| Formula | Case | Functional | Remark | Result |
|---|---|---|---|---|
| (V_O + 2F) defect near the interface of HfO$_2$ with the GaN(0001) substrate | 0.8 Å into amorphous HfO$_2$ from interface 1 (Ga face, (0001), of GaN) | HISS | one site in one model; includes a wider rearrangement of the stack; a lower structure may be missing; not checked against measurements | dissociation energy into 2 free F atoms, Fermi level at the VBM of GaN 6.10 eV; energy released on binding 2 free F atoms, E$_F$ at mid-gap of GaN 10.15 eV |
| an O vacancy with added 2 F near the interface of monoclinic HfO2(001) on amorphous SiO2 | 0.7 Å into the monoclinic HfO2 from interface 1 | DFT (r2SCAN) | one site in one model; includes a wider rearrangement of the stack; not checked against measurements | E$_b$ relative to 2 free F atoms (positive if bound), at fixed charge q = +2 6.54 eV; binding energy (positive if bound) relative to 2 free F atoms (Fermi level at the VBM of monoclinic HfO2) 6.54 eV |
| an N vacancy with added 2 F near the interface of Al2O3 on Al0.25Ga0.75N(0001) | 1.5 Å into the Al0.25Ga0.75N from interface 1, the Ga face, (0001), of Al0.25Ga0.75N against Al2O3 | HISS | one site in one model; the defect moves or rebonds away from this site; a lower state of another sort isn't counted; includes a wider rearrangement of the stack; not checked against measurements | dissociation energy into 2 free F atoms, Fermi level at the VBM of Al$_{0.25}$Ga$_{0.75}$N 4.57 eV |
| an O vacancy with added 2 F near the interface of Al2O3 on As-terminated In0.5Ga0.5As(001) | 1.0 Å into the amorphous Al2O3 from interface 1, the upper As-terminated (001) face of In0.5Ga0.5As against Al2O3 | DFT (r2SCAN) | one site in one model; includes a wider rearrangement of the stack; not checked against measurements | E$_b$ relative to 2 free F atoms (positive if bound), at fixed charge q = 0 11.45 eV; dissociation energy into 2 free F atoms, Fermi level at the VBM of In$_{0.5}$Ga$_{0.5}$As 11.45 eV; energy released on binding 2 free F atoms, E$_F$ at mid-gap of In$_{0.5}$Ga$_{0.5}$As 11.45 eV; E$_b$ relative to 2 isolated F atoms (E$_b$ > 0 if bound), E$_F$ at the conduction band minimum of In$_{0.5}$Ga$_{0.5}$As 11.45 eV |
| complex of one oxygen vacancy and 2 fluorine atoms near the interface of orthorhombic-phase Hf$_{0.5}$Zr$_{0.5}$O$_2$(100) on amorphous Al$_2$O$_3$ | 0.0 angstroms inside the Al$_2$O$_3$ (amorphous) from interface 1 | HISS | one site in one model; includes a wider rearrangement of the stack; not checked against measurements | E$_b$ relative to 2 free F atoms (positive if bound), at fixed charge q = +1 8.52 eV |
| O vacancy with added 2 F near the interface of amorphous Al2O3 on SnO(001) | within SnO, 2.7 Å from interface no. 1 | r2SCAN+rVV10 | one site in one model; includes a wider rearrangement of the stack; a lower state of another sort isn't counted; its depth differs with its charge; not checked against measurements | dissociation energy into 2 free F atoms, Fermi level at the VBM of SnO 9.37 eV; energy released on binding 2 free F atoms, E$_F$ at mid-gap of SnO 9.37 eV; E$_b$ relative to 2 isolated F atoms (E$_b$ > 0 if bound), E$_F$ at the conduction band minimum of SnO 9.37 eV |
| normal Ge–Ge bond carrying 2 additional F atoms close to the interface of Ge(001) with nitrided GeO$_2$ | 1.1 Å deep in Ge, measured from interface 2 | hybrid DFT (HSE06) | one site in one model; not checked against measurements | E$_b$ relative to 2 free F atoms (positive if bound), at fixed charge q = 0 6.84 eV; dissociation energy into 2 free F atoms, Fermi level at the VBM of Ge 6.84 eV; binding energy of 2 F atoms with respect to free atoms, positive for bound, Fermi level at the middle of the Ge band gap 6.84 eV; dissociation energy into 2 free F atoms, Fermi level at the CBM of Ge 6.84 eV |
| a Se vacancy with added 2 F near the interface of amorphous Al2O3 on monolayer WSe2 | 1.6 Å into the monolayer WSe2 from interface 1 | HISS | one site in one model; includes a wider rearrangement of the stack; the passivant doesn't stay bonded at the defect; not checked against measurements | E$_b$ relative to 2 free F atoms (positive if bound), at fixed charge q = -2 9.46 eV |
| missing O atom with 2 F atoms added, near the boundary of amorphous ZrO$_2$ on amorphous Al$_2$O$_3$ | 0.1 angstroms inside the Al$_2$O$_3$ (amorphous) from interface 1 | DFT (r2SCAN) | one site in one model; the defect moves or rebonds away from this site; a lower structure may be missing; its depth differs with its charge; not checked against measurements | energy released on binding 2 free F atoms, for E$_F$ at mid-gap of amorphous ZrO$_2$ 8.45 eV |